DFT results

* amorphous ternary oxide containing gallium and zinc in a mole ratio of 5 to 1, O atom (bonded to 2 Ga and 1 Zn; 2.50 Å from the defect) at interstitial H (charge -1; as H on metal; nearest metals Ga at 1.5 Å, Ga at 1.8 Å, Ga at 3.0 Å, Ga at 3.1 Å and Ga at 3.2 Å): r²SCAN (remark: not checked against measurements; a learned potential made the glass; usually not the lowest form at this charge; without the cell's charged background, about 0.2 eV higher per unit of positive charge; with the core hole its sign may differ) initial-state O 1s binding energy relative to the average for oxygen in the defect-free film 0.06 eV, O 1s binding energy shift in the initial-state approximation, relative to the same atom without the defect 0.26 eV
* a-InGaZnO4 at a low density of 5.53 g/cm³, O atom (bonded to 3 In; to 3 In and 1 Ga without the defect; 2.94 Å from the defect) at an O vacancy (charge +2; the missing O was bonded to 2 In and 1 Ga; nearest metals In at 2.5 Å, Ga at 3.0 Å, In at 3.0 Å, Zn at 3.1 Å and In at 3.3 Å): r²SCAN (remark: not checked against measurements; a learned potential made the glass; without the cell's charged background, about 0.2 eV higher per unit of positive charge; with the core hole its sign may differ) initial-state O 1s binding energy relative to the average for oxygen in the defect-free film -0.58 eV, O 1s binding energy shift in the initial-state approximation, relative to the same atom without the defect -0.67 eV